Compound  Symmetry  System  Theory  Remark  Result
Sc-doped tetragonal (P42/nmc) Hf0.5Zr0.5O2 with Sc on 12.5% of cation sites and compensating vacancies on 3.12% of O sites  -  0% biaxial strain relative to the polar phase's (001) plane, lowest-energy orientation for this phase, one Hf14Zr14Sc4O62 SQS cell  DFT-LDA  not checked against measurements  minimum pseudocubic lattice parameter 5.000 angstrom; median of the three pseudocubic lattice parameters 5.006 angstrom; longest pseudocubic lattice constant 5.142 angstrom
CO2* dissociation to CO* + O* on the CoAl(110) surface exposing both Al and Co  -  -  harmonic transition-state theory on rev-vdW-DF2  this method missed its lab check on barriers  log10 k_fwd (s⁻¹) at 200 °C 11.2; log10 k_fwd (s⁻¹) at 300 °C 11.6; log10 k_fwd (s⁻¹) at 400 °C 11.9; log10 of the backward rate constant in site⁻¹ s⁻¹ at 300 °C and unit coverages -1.5; log10 γ at 300 °C, γ = reaction probability per gas-surface collision 0.0
short-circuited Ru(0001)/wurtzite AlN(0001)/Ru(0001) capacitor  -  10 cation planes thick, hcp Ru strained to fit the film, abrupt single-domain model, planes counted from the interface that the polarization points away from  r²SCAN+rVV10  not checked against measurements  average Bader charge of the cations in cation plane 7 2.40 e; average Bader charge of the cations in cation plane 8 2.40 e; average Bader charge of the cations in cation plane 9 2.39 e; average Bader charge of the cations in cation plane 10 2.28 e
Heusler Cu2HfAl  Fm-3m  -  GGA-PBEsol  not checked against measurements  areal ballistic conductance for transport normal to the (001) plane 0.602 ×10¹⁵ S/m²; areal ballistic conductance for transport normal to the (110) plane 0.640 ×10¹⁵ S/m²; areal ballistic conductance for transport normal to the (111) plane 0.680 ×10¹⁵ S/m²; direction-averaged specific Sharvin conductance 0.644 ×10¹⁵ S/m²
In-Ga-Zn oxide (amorphous, 1:3:6 metal atomic ratio)  -  O atom (bonded to 1 In and 3 Zn at 1.93 to 2.12 Å), no defects, quench #3  r²SCAN with semicore states  such values missed their lab check; a learned potential made the glass  ¹⁷O C_Q 1.78 MHz
antipolar Pbca-HfO2 with 3.12% of the host cations replaced by yttrium and 3.12% by tantalum  -  cell and ions relaxed to zero stress, single Hf30YTaO64 SQS cell  DFT-LDA  not checked against measurements  energy referenced to the polar Pca21 structure -18.9 meV per formula unit
the gas-phase reaction HCl + cyclo[NHSiH2NHSiH2] → NH2SiH2NHSiH2Cl  -  second reactant: a molecular model of a silazane ring of two Si; surface modeled: silicon nitride  transition-state theory with Eckart tunneling on ωB97M-V//ωB97X-D3(BJ)  not checked against measurements; a structure keeps a stray imaginary mode  log10 of the reaction efficiency k/k_coll at 100 °C in the high-pressure limit -7.1; log10 of the reaction efficiency k/k_coll at 200 °C in the high-pressure limit -6.5; log10 of the reaction efficiency k/k_coll at 300 °C in the high-pressure limit -6.1; log10 of the reaction efficiency k/k_coll at 400 °C in the high-pressure limit -5.9
clean (0001) facet of Co  -  reaction Hf(NMe2)4 → C8H23HfN4* + H* (by C-H scission; Hf(NMe2)4 = tetrakis(dimethylamido)hafnium) at a full inhibitor layer of aniline (bound by aniline → C6H6N* + ½ H2; 2.0 per nm²), less one molecule per cell,, 1.47 nm² supercell  r²SCAN+rVV10  not checked against measurements  apparent barrier (transition state vs. separated reactants) -0.59 eV; activation barrier from the adsorbed state 0.67 eV